Calculations on orthorhombic La<sub>3</sub>HfSc<sub>2</sub>Ga<sub>6</sub> (Cmmm) with DFT-r2SCAN yield a density of states within about 0.4 eV of the Fermi energy of 0.601 states/eV per atom and a maximum zone-centre phonon frequency ω<sub>max</sub> of the modelled cell of 228.4 cm^-1.
With DFT-PBEsol, we obtain for LaPt2AgSi2 (P-3m1) a ρλ perpendicular to the c-axis of 8.956 10⁻¹⁶ Ω m², a (ρλ)_c of 21.70 10⁻¹⁶ Ω m², a Voigt-Reuss-Hill Poisson ratio ν<sub>VRH</sub> of 0.360, an aggregate compressional wave velocity V<sub>P</sub> of 4.278 km/s, a speed of sound (shear waves, polycrystal) of 2.000 km/s and an elastic-constant Debye temperature T<sub>D</sub> of 254.8 K.
With optB86b-vdW, we obtain for hexagonal WTiC<sub>2</sub> (P-6) a density of states within about 0.4 eV of the Fermi energy of 0.630 states/eV per atom.
Calculations on Pb4CdS5 (R-3m) with optB88-vdW yield a calculated band gap of 0.55 eV.
Calculations on tetragonal ScPt<sub>2</sub>Ga (P4/mmm) with PET-OMAD-S (machine-learned potential) yield a Voigt–Reuss–Hill shear modulus of 43.80 GPa, an E<sub>VRH</sub> of 120.2 GPa, an elastic stiffness c11 of 190.2 GPa, an elastic stiffness c12 of 150.3 GPa, an elastic stiffness c13 of 111.0 GPa and an elastic stiffness c33 of 297.2 GPa.
Calculations on hexagonal MoNi<sub>2</sub> (P6/mmm) with DFT-r2SCAN yield a formation energy from the elements of -0.02 eV/atom.
Calculations on tetragonal Al<sub>5</sub>Y (P4/mmm) with DFT-HSE06 yield a volume per atom of 19.2 Å³ per atom.
With MACE-MPA-0 (machine-learned potential), we obtain for orthorhombic HfSi<sub>2</sub>GeO<sub>8</sub> (Cmm2) a bulk elastic modulus of 241 GPa.
With DFT-HSE06, we obtain for tetragonal SrLiN (I4mm) a calculated band gap of 1.85 eV.
With r²SCAN+SOC, we obtain for tetragonal TaNi<sub>3</sub> (-1.2% (001) biaxial strain) a density of states within about 0.2 eV of the Fermi energy of 0.364 states/eV per atom, a mean magnitude of the group velocity on the Fermi surface of 4.490 10⁵ m/s, an energy relative to the unstrained structure of 4.174 meV atom⁻¹ and a ⟨σ<sub>∥</sub>⟩ (tension positive) of -4.752 GPa.
With HLE17, we obtain for trigonal Sc<sub>2</sub>CF<sub>2</sub> (P-3m1) an effective mass of electrons of 0.81 m_0.
With vdW-DF-C09, we obtain for CaLaNi2As2 (P-3m1) a calculated band gap of 0.00 eV.
Calculations on Sc2PBi (P63/mmc) (at 0.5 GPa) with DFT-r2SCAN yield a wavenumber of the lowest-lying optical phonon at the Brillouin zone centre (negative if imaginary) of 59.11 cm^-1.
With DFT-r2SCAN, we obtain for YZnGa3 (I4mm) a formation energy from the elements of -0.46 eV/atom.
With MACE-MPA-0 (machine-learned potential), we obtain for tetragonal Na<sub>2</sub>TlPS<sub>4</sub> (I-42m) a volume per atom of 25.8 Å³ per atom.
Calculations on trigonal SrIn<sub>2</sub>H<sub>2</sub> (P-3m1) with HSEsol yield a volume per atom of 18.9 Å³ per atom.